DFT results

InGaO3 (R32) | PBE+D4 | calculated energy gap 1.33 eV [experiment: InGaO3 (β-Ga2O3 type, C2/m): band gap 3.3 eV (approximate)]
Na2BaMgN2O8 (P-3) | PBEsol+D3 | calculated energy gap 4.27 eV